crystal & space group & case & theory & remark & E$_{form}$ [eV] \\
\hline
WMoS4 & P-6m2 & neutral S vacancy (next to 3 W), 24-atom cell, from the pure elements & vdW-DF-C09 & doubtful: it includes the strain energy of another functional's geometry & 3.72 \\
Si$_2$CGe & R3m, no. 160 & neutral carbon vacancy (site 1 of 2), supercell size: 32 atoms, reference: pure elements & LDA & doubtful: it includes the strain energy of another functional's geometry & 0.76 \\
ordered Si$_{0.75}$Ge$_{0.25}$O$_2$ & Cmmm, no. 65 & neutral silicon vacancy (site 1 of 2), supercell size: 24 atoms, reference: pure elements & SevenNet-l3i5 (machine-learned potential) & - & 14.35 \\
SnGe$_2$Te$_3$ & Cm, no. 8 & neutral tellurium vacancy (site 3 of 3), supercell size: 24 atoms, reference: pure elements & PBE & - & 2.08 \\
InBP2 & R3m & neutral In vacancy, 28-atom cell, from the pure elements & PET-OMAD-S (machine-learned potential) & - & -0.32 \\
ordered InAs$_{0.5}$Sb$_{0.5}$ & P3m1, no. 156 & neutral indium on the antimony site, (0001) biaxial strain ε = +1%, 36-atom cell, relative to the pure elements & MACE-MPA-0+D3(BJ) (machine-learned potential) & - & 1.03 \\
ordered Mg$_{0.5}$Zn$_{0.5}$O & Cm, no. 8 & neutral magnesium vacancy (site 1 of 2), supercell size: 36 atoms, reference: pure elements & PET-OMat-S (machine-learned potential) & - & 7.85 \\
half-Heusler YNiBi & F-43m & neutral N interstitial, 24-atom cell, from the pure elements & r2SCAN & doubtful: it includes the strain energy of another functional's geometry & 1.68 \\
CsICl$_2$ & R-3m, no. 166 & neutral chlorine on the iodine site, supercell size: 32 atoms, reference: pure elements & PBE+D4 & doubtful: it includes the strain energy of another functional's geometry & 0.49 \\
TaSbO$_5$ & C2/m, no. 12 & neutral tantalum on the antimony site, supercell size: 28 atoms, reference: pure elements & SevenNet-0 (machine-learned potential) & - & -5.68 \\
TaMoS2Te2 & P-6m2 & neutral Te vacancy, 24-atom cell, from the pure elements & PET-OMat-S (machine-learned potential) & doubtful: it includes the strain energy of another functional's geometry & 0.70 \\
simple cubic Ge & - & neutral interstitial boron atom, supercell size: 32 atoms, reference: pure elements & r2SCAN & - & 2.07 \\